Simulation summary

When I-doped stepped Rh(211) (one dopant atom on the Rh site 2.2 Å below the surface) is calculated with r2SCAN+rVV10 on rescaled rev-vdW-DF2 geometries (remark: the same calculation in rev-vdW-DF2 missed its lab check on pure metals; the slab may have a lower magnetic state; metastable, as a structure with a displaced host atom lies over 1 eV lower), the incorporation energy of I in place of Rh (I supplied by gaseous HI minus ½ H2, displaced atom going to crystalline Rh) is 2.19 eV and the energy change on moving the impurity to this site from an equivalent site 4.5 Å below the surface is -0.42 eV. We ran r2SCAN+rVV10 on rescaled rev-vdW-DF2 geometries on substitutional As on one Si site 0.6 Å below the Si-terminated C54-TiSi2(111) surface (crystal axes a, b, c in order of increasing length) (remark: the same calculation in rev-vdW-DF2 missed its lab check on pure metals; the clean surface is partly reconstructed) and found that its As-on-Si defect formation energy E_f (chemical potentials: gas-phase AsH3 − 3/2 H2 for As, elemental solid for Si) is -1.33 eV and its energy change on moving the impurity to this site from an equivalent site 4.4 Å below the surface is -0.77 eV. When hafnium replacing one host atom in the outermost plane of the molybdenum (110) surface is calculated with r2SCAN+rVV10 on rescaled rev-vdW-DF2 geometries (remark: the same calculation in rev-vdW-DF2 missed its lab check on pure metals), the E_f(Hf_Mo) with respect to solid Hf and Mo is -1.14 eV and the energy change on moving the impurity to this site from an equivalent site 4.4 Å below the surface is -0.62 eV. We ran r2SCAN+rVV10 on rescaled rev-vdW-DF2 geometries on Ga_Mo defect 1.2 Å beneath the Si-terminated hexagonal MoSi2(10-11) surface (off-site relaxation of Ga) (remark: the same calculation in rev-vdW-DF2 missed its lab check on pure metals) and found that its Ga-on-Mo defect formation energy E_f (chemical potentials: gas-phase GaH3 − 3/2 H2 for Ga, elemental solid for Mo) is 0.24 eV and its energy change on moving the impurity to this site from an equivalent site 4.6 Å below the surface is -2.39 eV. When the Si-terminated PtSi(011) surface with one Si atom at 5.1 Å depth replaced by B (lattice parameters b < a < c) is calculated with r2SCAN+rVV10 on rescaled rev-vdW-DF2 geometries (remark: the same calculation in rev-vdW-DF2 missed its lab check on pure metals), the B-on-Si defect formation energy E_f (chemical potentials: gas-phase BH3 − 3/2 H2 for B, elemental solid for Si) is 0.40 eV. We ran rev-vdW-DF2 on P in place of one Si atom 4.4 Å below the Si-terminated tetragonal WSi2(112) surface (remark: this method missed its lab check on pure metals) and found that its P-on-Si defect formation energy E_f (chemical potentials: gas-phase PH3 − 3/2 H2 for P, elemental solid for Si) is -0.29 eV. When Sn in place of one Ni atom 3.3 Å below the Ni/Si-terminated NiSi(010) surface (axes b < a < c) is calculated with rev-vdW-DF2 (remark: this method missed its lab check on pure metals; metastable, as a structure with a displaced host atom lies over 1 eV lower), the substitution energy (Sn taken from solid α-Sn, Ni returned to ferromagnetic solid Ni) is 3.81 eV and the energy change on moving the impurity to this site from an equivalent site 5.0 Å below the surface is -0.16 eV. When vanadium in place of an tantalum atom in amorphous Ta4N5 (site average) is calculated with PBEsol on r2SCAN geometries (remark: not checked against measurements; a learned potential made the glass), the E_sub (vs. bulk V and bulk Ta) is 0.31 eV. When C substituting for one Al atom at a depth of 5.5 Å in Al-terminated γ-TiAl(110) (planes indexed using the cell with four atoms, the carbon atom shifts off its site when relaxed) is calculated with r2SCAN+rVV10 on rescaled rev-vdW-DF2 geometries (remark: the same calculation in rev-vdW-DF2 missed its lab check on pure metals; the slab may have a lower magnetic state), the reaction energy for C substitution on the Al site, consuming CH4(g) and producing 2 H2(g) and Al(s) is 3.44 eV. We ran RPBE on rescaled rev-vdW-DF2 geometries on substitutional Sn (Si site, 2.6 Å deep) in Si-terminated RhSi(011) (MnP prototype) (lattice parameters b < a < c) (remark: the same calculation in rev-vdW-DF2 missed its lab check on pure metals) and found that its ΔE_sub for host + α-Sn(s) → Sn-substituted host + Si(s) is 1.37 eV and its energy change on moving the impurity to this site from an equivalent site 4.2 Å below the surface is -0.27 eV. We ran RPBE on rescaled rev-vdW-DF2 geometries on ruthenium replacing one host atom in the outermost plane of the iridium (111) surface (remark: the same calculation in rev-vdW-DF2 missed its lab check on pure metals) and found that its E_f(Ru_Ir) with respect to solid Ru and Ir is 0.10 eV and its energy change on moving the impurity to this site from an equivalent site 4.4 Å below the surface is 0.27 eV. When Mg in place of one Si atom 3.5 Å below the Ni-terminated δ-Ni2Si(100) surface (axes b < a < c) is calculated with RPBE on rescaled rev-vdW-DF2 geometries (remark: the same calculation in rev-vdW-DF2 missed its lab check on pure metals; the clean slab may be magnetic), the E_f(Mg_Si) with respect to solid Mg and Si is 1.37 eV.